Q: What does PBEsol give for trigonal TaNbCN [P3m1] (m/n superlattice, m = 1, n = 1)?
A: The density of states N(E) averaged over approximately EF ± 0.4 eV is 0.487 states/eV per atom.

Q: What does PBEsol give for monoclinic Co2NiPdGeSi3 [Pm] (m/n superlattice, m = 1, n = 1)?
A: The density of states N(E) averaged over approximately EF ± 0.4 eV is 0.337 states/eV per atom.

Q: What does r²SCAN give for hexagonal Nb2CN [P-6m2] (m/n superlattice, m = 1, n = 1)?
A: The density of states N(E) averaged over approximately EF ± 0.4 eV is 0.476 states/eV per atom.

Task: estimate the PBEsol result for orthorhombic HfVRe [Imma].
Answer: density of states N(E) averaged over approximately EF ± 0.4 eV 0.590 states/eV per atom

Q: What does WC give for Pd4SnPbGe2 [Pm] (1 + 1 superlattice)?
A: The density of states N(E) averaged over approximately EF ± 0.4 eV is 0.302 states/eV per atom.

Task: estimate the r²SCAN result for trigonal Be2YNbGe2 [P-3m1].
Answer: density of states N(E) averaged over approximately EF ± 0.4 eV 0.223 states/eV per atom

Q: What does LDA give for tetragonal InLiO [P4/mmm]?
A: The density of states N(E) averaged over approximately EF ± 0.4 eV is 0.178 states/eV per atom.

Q: What does PBE give for CoIr [R-3m] (1 + 1 superlattice) (remark: not the ground state)?
A: The density of states N(E) averaged over approximately EF ± 0.4 eV is 1.390 states/eV per atom, the spin polarization around the Fermi energy is -16.77 %, the max. atomic spin moment ms is 1.533 μ_B, the intraband plasma frequency ωp (isotropic average) is 7.684 eV, the free-carrier plasma energy in the ab plane is 7.919 eV and the intraband plasma energy for polarisation parallel to the c axis is 7.192 eV.

Task: estimate the PBEsol result for hexagonal HfWN2 [P-6m2].
Answer: density of states N(E) averaged over approximately EF ± 0.4 eV 0.320 states/eV per atom

Q: What does RPBE give for orthorhombic TaAlAg2 [Pccm] (m/n superlattice, m = 2, n = 2)?
A: The density of states N(E) averaged over approximately EF ± 0.4 eV is 0.504 states/eV per atom.

Task: estimate the r²SCAN result for monoclinic PdAuSn4Bi4 [C2] (m/n superlattice, m = 1, n = 1).
Answer: density of states N(E) averaged over approximately EF ± 0.4 eV 0.454 states/eV per atom

Task: estimate the RPBE result for tetragonal InBSb2 [P-4m2].
Answer: density of states N(E) averaged over approximately EF ± 0.4 eV 0.154 states/eV per atom

Task: estimate the PBE result for PdNiSi2 [Pmn21].
Answer: density of states N(E) averaged over approximately EF ± 0.4 eV 0.294 states/eV per atom

Task: estimate the rSCAN result for orthorhombic Hf3Ta3Ti2 [Pmma] (m/n superlattice, m = 2, n = 2).
Answer: density of states N(E) averaged over approximately EF ± 0.4 eV 1.606 states/eV per atom

Task: estimate the LDA result for PbSiSnGe [Pm] (1 + 1 superlattice).
Answer: density of states N(E) averaged over approximately EF ± 0.4 eV 0.191 states/eV per atom

Q: What does AM05 give for trigonal AgAuYTlO4 [P3m1] (m/n superlattice, m = 1, n = 1) (remark: doubtful)?
A: The density of states N(E) averaged over approximately EF ± 0.4 eV is 0.102 states/eV per atom.